Computed values

amorphous InGaZnO<sub>4</sub> generated with a cooling rate of 3 K/ps, Ga atom (with a share of the trapped electrons; neighbours O at 1.85, 2.04 and 2.09 Å; nearest metal Zn at 2.61 Å; 1.56 Å from the defect) at an O vacancy holding one H (charge -1; as H on metal; the missing O was bonded to 2 Ga and 1 Zn; nearest metals Ga at 1.6 Å, Zn at 1.7 Å, Ga at 2.1 Å, Ga at 3.1 Å and Zn at 3.5 Å) | r²SCAN (remark: a learned potential made the glass; it may ionize in a larger cell; metals trap two of the electrons, and in HSE06 such forms are almost never as stable as charge +1) | defect-induced increase in the s-electron population of the atom's sphere: 0.14